Rh(MeCp)(chd) adsorbed on Rh(111) precovered with 7.6 O per nm², 1.57 nm² cell, chd: 1,3-cyclohexadiene
functional: r²SCAN+rVV10//rev-vdW-DF2
remark: the same calculation in rev-vdW-DF2 missed its lab check on clean surfaces; includes a transfer of charge that depends on the cell, and is probably overstated; the layer has a lower arrangement that the search missed; the search may have missed a lower arrangement of the layer; the slab's lower magnetic state isn't used; it binds differently on the clean surface
adsorption energy difference from the bare surface (positive if weaker): 0.40 eV

N2H4 adsorbed on Mo(110) precovered with 2.9 (CH3)3CN per nm², 1.75 nm² cell
functional: r²SCAN+rVV10//rev-vdW-DF2
remark: the same calculation in rev-vdW-DF2 missed its lab check on clean surfaces; the clean surface's cell may differ in width
adsorption energy difference from the bare surface (positive if weaker): 0.66 eV